Calculated properties

According to r2SCAN, a Zn atom (bonded to 4 O; 3.74 Å from the defect) at interstitial H (charge -1; as a hydroxyl; nearest metals Zn at 2.5 Å, Ga at 2.5 Å, In at 2.8 Å, Zn at 2.8 Å and In at 3.0 Å) in amorphous In-Ga-Zn-O (In:Ga:Zn = 2:2:1) (remark: not checked against measurements; a learned potential made the glass; metals trap two of the electrons, and in HSE06 such forms are almost never as stable as charge +1; without the cell's charged background, about 0.2 eV higher per unit of positive charge; with the core hole its sign may differ) has an initial-state Zn 1s core-level shift (CLS) from the mean Zn binding energy in the defect-free film of -0.05 eV and an initial-state Zn 1s core-level binding energy shift relative to the same atom in the defect-free structure of -0.04 eV.
According to r2SCAN, a Zn atom (bonded to 4 O; to 5 O without the defect; 4.00 Å from the defect) at interstitial H (charge -1; as H on metal; nearest metals Zn at 1.6 Å, Zn at 1.7 Å, Zn at 3.2 Å, Zn at 3.2 Å and Zn at 3.2 Å) in gallium zinc oxide (amorphous, 1 Ga per 5 Zn) (remark: not checked against measurements; a learned potential made the glass; usually not the lowest form at this charge; without the cell's charged background, about 0.2 eV higher per unit of positive charge; with the core hole its sign may differ) has an initial-state Zn 1s core-level shift (CLS) from the mean Zn binding energy in the defect-free film of 0.40 eV and an initial-state Zn 1s core-level binding energy shift relative to the same atom in the defect-free structure of 0.01 eV.
According to r2SCAN, a Zn atom (bonded to 4 O; 2.94 Å from the defect) at an O vacancy holding two H (charge 0; as two H on metals; the missing O was bonded to 3 In and 1 Zn; nearest metals In at 2.1 Å, In at 2.3 Å, Zn at 2.3 Å, In at 2.4 Å and Zn at 2.9 Å) in InGaZnO4 in the amorphous state (remark: not checked against measurements; a learned potential made the glass; includes a lasting rearrangement of the glass; with the core hole its sign may differ) has an initial-state Zn 1s core-level shift (CLS) from the mean Zn binding energy in the defect-free film of 0.08 eV and an initial-state Zn 1s core-level binding energy shift relative to the same atom in the defect-free structure of -0.07 eV.
At the r2SCAN level, a Zn atom (neighbours O at 1.95, 2.01 and 2.03 Å; H at 1.61 Å; nearest metal Ga at 2.91 Å; 1.61 Å from the defect) at an O vacancy holding two H (charge 0; as two H on metals; the missing O was bonded to 2 In, 1 Ga and 1 Zn; nearest metals Ga at 2.2 Å, Zn at 2.2 Å, In at 2.2 Å, In at 2.3 Å and In at 3.6 Å) in amorphous In-Ga-Zn-O (In:Ga:Zn = 10:1:1) (remark: not checked against measurements; a learned potential made the glass; with the core hole its sign may differ) shows an initial-state Zn 1s core-level shift (CLS) from the mean Zn binding energy in the defect-free film of 0.56 eV and an initial-state Zn 1s core-level binding energy shift relative to the same atom in the defect-free structure of 0.53 eV.
According to r2SCAN, a Zn atom (bonded to 4 O; 3.61 Å from the defect) at interstitial H (charge -1; as H on metal; nearest metals Ga at 1.5 Å, Zn at 2.5 Å, In at 2.5 Å, Ga at 3.0 Å and Zn at 3.4 Å) in amorphous In-Ga-Zn-O (In:Ga:Zn = 1:3:2) (remark: not checked against measurements; a learned potential made the glass; usually not the lowest form at this charge; without the cell's charged background, about 0.2 eV higher per unit of positive charge; with the core hole its sign may differ) has an initial-state Zn 1s core-level shift (CLS) from the mean Zn binding energy in the defect-free film of -0.13 eV and an initial-state Zn 1s core-level binding energy shift relative to the same atom in the defect-free structure of -0.02 eV.
At the r2SCAN level, a Zn atom (bonded to 4 O; 3.28 Å from the defect) at an O vacancy (charge 0; the missing O was bonded to 4 In; nearest metals In at 2.1 Å, In at 2.2 Å, In at 2.6 Å, In at 2.7 Å and Zn at 3.3 Å) in amorphous In-Zn oxide (In:Zn = 5:1) (remark: not checked against measurements; a learned potential made the glass; the structure isn't a minimum in HSE06; with the core hole its sign may differ) shows an initial-state Zn 1s core-level shift (CLS) from the mean Zn binding energy in the defect-free film of 0.08 eV and an initial-state Zn 1s core-level binding energy shift relative to the same atom in the defect-free structure of -0.18 eV.
At the r2SCAN level, a Zn atom (bonded to 4 O; to 5 O without the defect; 2.50 Å from the defect) at an O vacancy (charge +2; the missing O was bonded to 2 In and 2 Zn; nearest metals In at 2.4 Å, Zn at 2.5 Å, Zn at 2.5 Å, In at 2.7 Å and Zn at 3.0 Å) in amorphous In-Ga-Zn-O (In:Ga:Zn = 5:1:3) (remark: not checked against measurements; a learned potential made the glass; without the cell's charged background, about 0.2 eV higher per unit of positive charge; with the core hole its sign may differ) shows an initial-state Zn 1s core-level shift (CLS) from the mean Zn binding energy in the defect-free film of 0.39 eV and an initial-state Zn 1s core-level binding energy shift relative to the same atom in the defect-free structure of 0.69 eV.
According to r2SCAN, a Zn atom (bonded to 5 O; to 4 O without the defect; 2.52 Å from the defect) at interstitial H (charge -1; as a hydroxyl; nearest metals Ga at 2.3 Å, Zn at 2.4 Å, Zn at 2.5 Å, Zn at 2.6 Å and Zn at 2.6 Å) in amorphous In-Ga-Zn-O (In:Ga:Zn = 1:3:6) (remark: not checked against measurements; a learned potential made the glass; metals trap two of the electrons, and in HSE06 such forms are almost never as stable as charge +1; includes a lasting rearrangement of the glass; without the cell's charged background, about 0.2 eV higher per unit of positive charge; with the core hole its sign may differ) has an initial-state Zn 1s core-level shift (CLS) from the mean Zn binding energy in the defect-free film of -0.31 eV and an initial-state Zn 1s core-level binding energy shift relative to the same atom in the defect-free structure of -0.36 eV.
According to r2SCAN, a Zn atom (bonded to 4 O; 2.69 Å from the defect) at an O vacancy (charge +2; the missing O was bonded to 3 In and 2 Zn; nearest metals In at 2.0 Å, In at 2.4 Å, Zn at 2.5 Å, Zn at 2.7 Å and In at 2.7 Å) in indium zinc oxide (amorphous, 1 In per 1 Zn) (remark: not checked against measurements; a learned potential made the glass; without the cell's charged background, about 0.2 eV higher per unit of positive charge; with the core hole its sign may differ) has an initial-state Zn 1s core-level shift (CLS) from the mean Zn binding energy in the defect-free film of 0.15 eV and an initial-state Zn 1s core-level binding energy shift relative to the same atom in the defect-free structure of 0.19 eV.
At the r2SCAN level, a Zn atom (bonded to 4 O; 3.27 Å from the defect) at an O vacancy holding two H (charge +2; as one H on metal and a hydroxyl; the missing O was bonded to 1 Ga and 2 Zn; nearest metals Ga at 1.8 Å, Zn at 1.9 Å, Zn at 2.9 Å, Ga at 3.3 Å and Zn at 3.4 Å) in amorphous In-Ga-Zn-O (In:Ga:Zn = 1:1:4) (remark: not checked against measurements; a learned potential made the glass; without the cell's charged background, about 0.2 eV higher per unit of positive charge; with the core hole its sign may differ) shows an initial-state Zn 1s core-level shift (CLS) from the mean Zn binding energy in the defect-free film of 0.00 eV and an initial-state Zn 1s core-level binding energy shift relative to the same atom in the defect-free structure of 0.10 eV.
According to r2SCAN, a Zn atom (bonded to 3 O; 3.41 Å from the defect) at interstitial H (charge -1; as H on metal; nearest metals Ga at 1.7 Å, In at 1.9 Å, Zn at 2.7 Å, In at 3.1 Å and Zn at 3.2 Å) in amorphous In-Ga-Zn-O (In:Ga:Zn = 1:1:2) (remark: not checked against measurements; a learned potential made the glass; usually not the lowest form at this charge; without the cell's charged background, about 0.2 eV higher per unit of positive charge; with the core hole its sign may differ) has an initial-state Zn 1s core-level shift (CLS) from the mean Zn binding energy in the defect-free film of 0.41 eV and an initial-state Zn 1s core-level binding energy shift relative to the same atom in the defect-free structure of 0.05 eV.
According to r2SCAN, a Zn atom (neighbours O at 1.83, 1.87, 1.96 and 2.31 Å; nearest metal Zn at 2.80 Å; 2.4 Å from the defect) at interstitial H (charge +1; as a hydroxyl; nearest metals Zn at 2.4 Å, Ga at 2.5 Å, In at 2.7 Å, Zn at 2.8 Å and Ga at 3.1 Å) in amorphous In-Ga-Zn-O (In:Ga:Zn = 2:1:1) (remark: not checked against measurements; a learned potential made the glass; without the cell's charged background, about 0.2 eV higher per unit of positive charge; with the core hole its sign may differ) has an initial-state Zn 1s core-level shift (CLS) from the mean Zn binding energy in the defect-free film of 0.34 eV and an initial-state Zn 1s core-level binding energy shift relative to the same atom in the defect-free structure of 0.45 eV.
According to r2SCAN, a Zn atom (bonded to 4 O; 3.28 Å from the defect) at interstitial H (charge -1; as H on metal; nearest metals In at 1.8 Å, In at 2.0 Å, Ga at 2.8 Å, Zn at 3.3 Å and Zn at 3.4 Å) in amorphous In-Ga-Zn-O (In:Ga:Zn = 4:2:3) (remark: not checked against measurements; a learned potential made the glass; usually not the lowest form at this charge; includes a lasting rearrangement of the glass; without the cell's charged background, about 0.2 eV higher per unit of positive charge; with the core hole its sign may differ) has an initial-state Zn 1s core-level shift (CLS) from the mean Zn binding energy in the defect-free film of -0.04 eV and an initial-state Zn 1s core-level binding energy shift relative to the same atom in the defect-free structure of -0.56 eV.
According to r2SCAN, a Zn atom (bonded to 5 O; 3.97 Å from the defect) at interstitial H (charge -1; as H on metal; nearest metals In at 1.7 Å, Ga at 1.9 Å, Zn at 2.9 Å, Ga at 3.0 Å and Ga at 3.2 Å) in amorphous In-Ga-Zn-O (In:Ga:Zn = 3:1:2) (remark: not checked against measurements; a learned potential made the glass; usually not the lowest form at this charge; without the cell's charged background, about 0.2 eV higher per unit of positive charge; with the core hole its sign may differ) has an initial-state Zn 1s core-level shift (CLS) from the mean Zn binding energy in the defect-free film of -0.23 eV and an initial-state Zn 1s core-level binding energy shift relative to the same atom in the defect-free structure of -0.02 eV.
According to r2SCAN, a Zn atom (bonded to 4 O; 3.86 Å from the defect) at an O vacancy holding two H (charge +2; as one H on metal and a hydroxyl; the missing O was bonded to 1 In and 3 Zn; nearest metals Zn at 2.0 Å, Zn at 2.3 Å, Zn at 2.4 Å, In at 2.4 Å and Zn at 3.2 Å) in amorphous In-Zn oxide (In:Zn = 1:3) (remark: not checked against measurements; a learned potential made the glass; without the cell's charged background, about 0.2 eV higher per unit of positive charge; with the core hole its sign may differ) has an initial-state Zn 1s core-level shift (CLS) from the mean Zn binding energy in the defect-free film of -0.01 eV and an initial-state Zn 1s core-level binding energy shift relative to the same atom in the defect-free structure of 0.22 eV.
At the r2SCAN level, a Zn atom (bonded to 4 O; 2.77 Å from the defect) at interstitial H (charge -1; as H on metal; nearest metals In at 1.8 Å, Zn at 2.1 Å, In at 2.6 Å, Zn at 2.8 Å and In at 3.0 Å) in amorphous In-Ga-Zn-O (In:Ga:Zn = 4:1:1) (remark: not checked against measurements; a learned potential made the glass; usually not the lowest form at this charge; without the cell's charged background, about 0.2 eV higher per unit of positive charge; with the core hole its sign may differ) shows an initial-state Zn 1s core-level shift (CLS) from the mean Zn binding energy in the defect-free film of -0.23 eV and an initial-state Zn 1s core-level binding energy shift relative to the same atom in the defect-free structure of 0.04 eV.